Simulation summary

A free-standing 1.03 nm diameter [010] nanowire of PtSi [Pnma] (20 atoms per repeat, as Pt10Si10) was studied in PBEsol on rescaled r2SCAN geometries, where its N(EF) equals 0.426 states/(eV atom). Within TASK on r2SCAN+rVV10 geometries, 2H-WS2 (P63/mmc) with N on 6.25% of the S sites (2.3×10²¹ cm⁻³) (bulk layered crystal, periodic array of neutral dopants, at the undoped r2SCAN+rVV10 lattice, no spin-orbit coupling) (remark: not checked against measurements; its carriers are neither clearly free nor bound) is found to have an energy of the lowest split conduction-band-edge level in the doped crystal relative to the undoped edge of 0.065 eV, a lowest-sublevel spectral weight of the split conduction band minimum (CBM) of 38 %, an energy shift on doping of the second-lowest component of the split conduction band minimum of 0.185 eV, a spectral weight of the second-lowest level formed by splitting of the conduction band edge Ec of 23 %, an energy change from undoped to doped crystal for the third-lowest sublevel of the conduction band minimum of 0.275 eV and a spectral weight of the third-lowest level into which the conduction band edge splits of 22 %. Within transition-state theory on r2SCAN+rVV10, the reaction Mo(NtBu)2(NMe2)2 → Mo(NtBu)(NMe2)2* + NtBu* (Mo(NtBu)2(NMe2)2 = bis(tert-butylimido)bis(dimethylamido)molybdenum) at a full inhibitor layer of 3-hexyne (bound by hexyne → C6H9* + ½ H2; 3.4 per nm²) on bare W(110) surface (1.48 nm² periodic slab, gas held at 10 Pa) (remark: not checked against measurements; from a constrained structure, not a true saddle; its electronic state is in doubt; the final products' energy is unknown; with estimated vibrations) is found to have a log10 of the net rate per site in s⁻¹ at 150 °C, for this reaction in the absence of competing ones of -88.3, a log10 of the net rate per site in s⁻¹ at 250 °C, for this reaction in the absence of competing ones of -72.7 and a log10 of the net rate per site in s⁻¹ at 350 °C, for this reaction in the absence of competing ones of -62.1. The Pd_Ge defect in diamond-cubic germanium [Fd-3m] was studied in r2SCAN with HSE06 band edges (remark: an unsure finite-size correction; spin-orbit coupling matters here, and is left out; less sure for a partly filled d or f shell; this method missed its lab check), where its (0/-1) defect level above the top of the valence band equals 0.46 eV and its (0/-1) defect level below the bottom of the conduction band equals 0.29 eV. Within DFT-r2SCAN, 90° Shockley partial dislocation with an H interstitial in cubic Si (silicon) [Fd-3m] (Burgers vector 1/6⟨112⟩, line along ⟨110⟩, glide plane (111), core structure: glide set, with the double-period reconstruction, one defect per 15.4 Å of line) (remark: not checked against measurements) is found to have a (+1/0) transition level above the bulk valence band maximum for the defect at the dislocation core of 0.39 eV and a charge transition level ε(+1/-1) in the bulk, relative to the VBM of 0.56 eV. Within transition-state theory on ωB97M-V//PBE0-D3(BJ), the gas-phase reaction AlMe2(NiPr2) → AlHMe2 + iPrN=CMe2 (remark: not checked against measurements; the saddle lies below the separated products) is found to have a log10 of the high-pressure-limit rate constant in s⁻¹ at 200 °C of -1.7, a log10 of the high-pressure-limit rate constant in s⁻¹ at 300 °C of 1.0 and a log10 of the high-pressure-limit rate constant in s⁻¹ at 400 °C of 2.8. a Ru monomer on Pd(100) was studied in transition-state theory on RPBE with PBEsol's prefactor (remark: the same calculation in r2SCAN+rVV10 missed its lab check on barriers; the slab's magnetism may be an artefact; the prefactor is assumed, and may be tenfold off), where its rate constant kex(25 °C) per path for exchange with a surface atom equals 16000 s⁻¹, its rate constant kex(100 °C) per path for exchange with a surface atom equals 760000 s⁻¹, its rate constant kex(250 °C) per path for exchange with a surface atom equals 6.1e+07 s⁻¹ and its rate constant kex(400 °C) per path for exchange with a surface atom equals 6.9e+08 s⁻¹. The reaction [C5H7O2]* + Mo(CO)6 → [C5H7O2]Mo(CO)5* + CO at a full inhibitor layer of acetylacetone (enol) (bound by Hacac + NH2* → C5H7O2* + NH3; 3.4 per nm²) on amorphous Si3N4 with 4.3 NH2 and 4.3 NH per nm² (1.16 nm² cell, gas at 10 Pa) was studied in transition-state theory on optB88-vdW//r2SCAN+rVV10 (remark: not checked against measurements; its edge-sharing tetrahedra may be unusually reactive; one patch of a glass that a learned potential made; the slab has a lower form; with estimated vibrations), where its Ea(from adsorbed state, 250 °C) in the Arrhenius rate law equals 1.09 eV, its decadic logarithm of the rate coefficient in s⁻¹ for reaction out of the adsorbed state at 250 °C equals 2.7, its log10 of the back-reaction rate constant in s⁻¹ at 250 °C equals 9.6 and its log10 of the reaction probability per surface collision at 250 °C equals -8.8. anatase-phase TiO₂ with 1 Be substituted for Ti and 2 H inserted interstitially in a cell of 16 formula units (relaxed to zero stress, lowest-energy configuration sampled, SG P1, axes as in ideal anatase, a ≤ b) was studied in PBEsol on r2SCAN+rVV10 geometries (remark: this method missed its lab check), where its a-axis high-frequency permittivity ε∞ equals 6.51, its optical dielectric constant along the b axis equals 6.56 and its ε^∞_cc equals 5.88. Within LAK on r2SCAN geometries, an In atom (bonded to 4 O; to 5 O without the defect; 2.49 Å from the defect) at an O vacancy (charge 0; the missing O was bonded to 4 In; nearest metals In at 2.0 Å, In at 2.1 Å, In at 2.5 Å, In at 2.5 Å and Ga at 3.5 Å) in low-density amorphous InGaZnO₄ (5.53 g/cm³) (remark: such values missed their lab check, which had only other elements; a learned potential made the glass) is found to have a ¹¹⁵In NQCC (C_Q) of 277 MHz. Within a mean-field microkinetic model on optB88-vdW//rev-vdW-DF2 (worse than guessing on published processes), thermal ALD of Rh on Rh(111) from Rh(CH2CHCH2)(CO)2, then CH3CH2I, then H2 (doses: 10 Pa for 2 s then 100 Pa for 10 s then 100 Pa for 10 s, with 5 s purges) (remark: this model missed its lab check; the model has no sink for the precursor's carbon, so any that stays limits growth; unlimited, CVD-like growth from an endless supply of gas, with solid C favoured) is found to have a net growth per cycle (GPC) of Rh at 300 °C of 73 atoms/nm² and a net growth per cycle (GPC) of Rh at 400 °C of 3100 atoms/nm². The Se_N defect in wurtzite aluminum nitride [P6₃mc] (charge state +1) was studied in DFT-r2SCAN, where its Se–Al distance to the 3 nearest Al neighbors equals 2.27 Å, its harmonic selenium–aluminum stretch constant for the 3 closest aluminum atoms equals 10.8 eV/Å², its Se–Al distance (4th nearest Al atom) equals 2.34 Å and its spring constant along the line from selenium to the 4th closest aluminum atom equals 7.4 eV/Å². CH₃CH₂CH₃(ads) → CH₃CHCH₃(ads) + H(ads) on CoSi(100) with mixed Co/Si termination was studied in harmonic transition-state theory on rev-vdW-DF2 (remark: this method missed its lab check on barriers), where its log10(k1/s⁻¹), forward step, T = 200 °C equals 5.3, its log10(k1/s⁻¹), forward step, T = 300 °C equals 6.4, its log10(k1/s⁻¹), forward step, T = 400 °C equals 7.2, its log10 of the reverse reaction rate per site in s⁻¹ at unit coverages and 300 °C equals 9.1 and its log₁₀ of the surface reaction probability per collision from the gas phase at 300 °C equals -4.7. Ru(EtCp)2 adsorbed on bare α-Al2O3(0001) (molecular adsorption, coverage 0.73 nm⁻²) was studied in ωB97M-V//r2SCAN+rVV10 (remark: not checked against measurements), where its adsorption energy (negative if bound) equals -1.84 eV. Within DFT-r2SCAN, the Cr_Si defect in α-quartz silica [P3₂21] is found to have a m_loc(Cr), q = 0, PAW-sphere projection of 1.72 Bohr magnetons, a m_loc(Cr), q = -1, PAW-sphere projection of 2.57 Bohr magnetons and a m_loc(Cr), q = -2, PAW-sphere projection of 3.29 Bohr magnetons. The etch step *HfF4 + *O + HF(g) + HF(g) → *HfF4-F + *O-H + HF(g) (HF splitting its H-F bond over HfF4 and O, with a second HF as the proton's relay) on fluorinated monoclinic HfO2(-111), with 18.3 F per nm² (at a site where one Hf atom starts bonded to O at 1.96, O at 1.98, O at 2.22, F at 2.01, F at 2.05, F at 2.14, F at 2.34 Å, 1.31 nm² cell) was studied in transition-state theory on rev-vdW-DF2//r2SCAN+rVV10 (remark: not checked against measurements; the products lie above the transition state; the surface is metastable, as it has a lower form), where its log10 of the first-order rate constant in s⁻¹ for reaction of the adsorbed reactant at 25 °C equals -8.9, its log10 of the first-order rate constant in s⁻¹ for reaction of the adsorbed reactant at 250 °C equals 0.1 and its log10 of the first-order rate constant in s⁻¹ for reaction of the adsorbed reactant at 600 °C equals 5.0. Within r2SCAN on PBEsol geometries, S interstitial at the 60° 1/2⟨110⟩ dislocation in cubic Cu (copper) [Fm-3m] (b = 1/2⟨110⟩, line direction ⟨110⟩, slip plane (111), defect spacing of 7.6 Å along the line) (remark: this method missed its lab check) is found to have an Eb to the dislocation, positive if attractive of 1.49 eV. Within ωB97M-V/SMD//B3LYP-D4, the aqueous cleavage of the In-O bond of In(OH)2(H2O)-OZn(OH)(H2O)2 (a cluster model of an oxide of In, Ga, Zn or Sn, such as IGZO or ITO) by F⁻ (with 3 extra explicit water molecules and 1 M etchant, route where the new group first attaches to the metal) (remark: this method missed its lab check; the metal has fewer neighbors than in many solids, so may react far more easily than its film; the metal may hold too few waters; ωB97M-V's barriers on metals are below measured ones; forms with a further bridge, which can be much lower, were left out) is found to have a largest free energy barrier at 25 °C measured from the reactants or any preceding minimum of 37.8 kJ mol⁻¹ and a log₁₀(k_TST/s⁻¹) per bond (25 °C, [etchant] = 1 M) of 6.2. Within DFT-r2SCAN, an O atom (bonded to 2 In and 1 Ga; 3.72 Å from the defect) at interstitial H (charge -1; as a hydroxyl; nearest metals In at 2.6 Å, In at 2.6 Å, In at 2.7 Å, Ga at 2.8 Å and In at 2.8 Å) in a-InGaZnO (In:Ga:Zn = 2:2:1) (remark: not checked against measurements; a learned potential made the glass; it may ionize in a larger cell; metals trap two of the electrons, and in HSE06 such forms are almost never as stable as charge +1; without the cell's charged background, about 0.2 eV higher per unit of positive charge; with the core hole its sign may differ) is found to have an initial-state oxygen 1s core-electron binding energy minus its mean value in the film without defects of 0.25 eV and an initial-state ΔBE(O 1s) vs. the same atom without the defect of -0.03 eV. Within PBEsol on r2SCAN geometries, Sn on Cu's site in CuAl2 [I4/mcm] (remark: not checked against measurements) is found to have a dissolution energy of Sn with elemental bulk Sn and Cu as reference states of 2.01 eV. Within ωB97M-V//ωB97X-D3(BJ), gaseous RuI2(CO) (name: carbonyldiiodoruthenium) is found to have a multiplicity of the most stable spin state of 3. Si–Ge bond cleavage in SiH(SiH₃)₂-GeH₃ (a cluster model of SiGe) by OH⁻ in aqueous solution (3 extra explicit H2O, [etchant] = 1 M, direct, adduct-free alternative to the lowest pathway found) was studied in ωB97M-V/SMD//B3LYP-D4 (remark: this method missed its lab check; ωB97M-V's barriers for Ge and SiGe are far above those from measured etch rates), where its largest free energy barrier at 25 °C measured from the reactants or any preceding minimum equals 62.5 kJ mol⁻¹. Within DFT-HSE06, vacant O site near the boundary between non-crystalline HfO₂ and non-crystalline InGaZn₄O₇ (a-InGaZn₄O₇ side, 2.0 Å from interface 2, local coordination 1 Ga + 1 In + 2 Zn) (remark: one site in one model) is found to have a total spin moment in charge state +1 of 1 Bohr magnetons, a minimum cross-vacancy Ga-Zn distance, q = +1 of 2.99 Å and a largest Hirshfeld-projected spin on any one atom, an Ga atom, charge state +1 of 0.36 Bohr magnetons. zinc blende Ga₀.₇₅Sc₀.₂₅N doped with 8.33% Gd on the cation sites (zero pressure, one Ga₃₂Sc₁₂Gd₄N₄₈ SQS) was studied in r2SCAN+rVV10, where its effective coordination of N atoms equals 3.8 and its average bond length of N equals 2.001 Å. gaseous BMe2Et (name: ethyldimethylborane) was studied in ωB97M-V without VV10//ωB97X-D3(BJ) (remark: not checked against measurements), where its static isotropic electronic polarizability α_iso equals 9.87 Å³. Within ωB97M-V//ωB97X-D3(BJ), the gas-phase dissociative ionization e⁻ + InMe(hfac) → InMe⁺ + hfac + 2 e⁻ (hfac: hexafluoroacetylacetonato) (remark: not checked against measurements) is found to have a thermodynamic threshold energy at 0 K of 10.11 eV. Within LAK + Boltzmann transport with a constant relaxation time, TaFeP [Pnma] (r2SCAN structure, axes b < a < c) (remark: the same calculation in r2SCAN missed its lab check on Hall coefficients for a constant mean free path) is found to have an ordinary low-field Hall coefficient RH for B ∥ a at 295 K (negative for electrons) of -8.65 ×10⁻¹⁰ m³/C, a low-field ordinary Hall constant at 295 K for a field applied along the b direction (positive if hole-like) of 3.27 ×10⁻¹⁰ m³/C, a low-field ordinary Hall coefficient RH at 295 K for B ∥ c of -10.3 ×10⁻¹⁰ m³/C and an orientation-averaged normal Hall coefficient at 295 K (low field, negative for n-type conduction) of -5.24 ×10⁻¹⁰ m³/C. Within HSE06 + Boltzmann transport with a constant mean free path, tetragonal CaRh₂Ge₂ [I4/mmm] (crystal structure from r2SCAN) (remark: not checked against measurements) is found to have a transverse orbital magnetoresistance Δρ/ρ at Bλ = 100 T nm (averaged over three axes) of 0.35 %, a transverse orbital magnetoresistance Δρ/ρ at Bλ = 1000 T nm (averaged over three axes) of 13 %, a three-axis-averaged longitudinal orbital magnetoresistance at Bλ = 100 T·nm of 0.14 % and a three-axis-averaged longitudinal orbital magnetoresistance at Bλ = 1000 T·nm of 6.3 %. Within r2SCAN + spin-orbit coupling + Boltzmann transport with a constant mean free path, tetragonal Y₂Ni₂In [P4/mbm] (crystal structure from r2SCAN) (remark: the same calculation in r2SCAN missed its lab check) is found to have a nH(295 K) from the magnitude of the mean Hall coefficient of 13.7 ×10²² cm⁻³ and a Hall mobility μH at 295 K per nanometer of mean free path of 0.289 cm²/Vs. Within r2SCAN+rVV10, the reaction Si-H + NH3 → Si-NH2 + H2 of one molecule with one Si-H bond in a-SiCN:H with 39 at.% H (modeled as Si₃₆N₂₂C₂₈H₅₄) (at one 1.49 Å bond picked for a low product, with the attacked Si bonded to 1 H, 2 N and 1 C, and the leaving H to 1 Si) (remark: this method missed its lab check on reaction energies; the glass is a bond-switching model) is found to have an energy of reaction (referenced to the free gas and pristine glass, with the byproduct desorbed to the gas phase, negative when favorable) of -0.71 eV. a parallel bilayer of CdI2-type PbCl2 on InSe in AbbA BcA stacking (stacking listed bottom to top, anions in uppercase, layers strained to a common in-plane lattice constant) was studied in optB86b-vdW (remark: not checked against measurements; sensitive to the choice of valence shells), where its perpendicular distance between facing atomic planes of neighbouring layers equals 2.975 Å. Within CCSD(T)//PBE0-D3(BJ), the gas-phase reaction AlH2(NEt2) → AlH2(NHEt) + C2H4 (remark: not checked against measurements) is found to have an enthalpy of reaction at 298 K of 68.1 kJ mol⁻¹.